Crystal & Symmetry & System & Method & Remark & Result \\
\hline
CoSi₂ & Fm-3m & stoichiometric composition & PBEsol + transition-state theory with r2SCAN vibrations & the same calculation in r2SCAN missed its lab check on diffusion in compounds; a lower path may exist & Arrhenius activation energy at 300 °C of the net-transport (not tracer) diffusivity of Co 3.16 eV \\
CoSi & P213 & 0.2 at.% excess Si & PBEsol + transition-state theory with r2SCAN vibrations & the same calculation in r2SCAN missed its lab check on diffusion in compounds; a lower path may exist & Arrhenius activation energy at 300 °C of the net-transport (not tracer) diffusivity of Co 3.36 eV; log10 of the net-transport (not tracer) diffusivity of Co in cm²/s at 100 °C -47.8; log10 of the net-transport (not tracer) diffusivity of Co in cm²/s at 300 °C -31.9; log10 of the net-transport (not tracer) diffusivity of Co in cm²/s at 400 °C -27.6 \\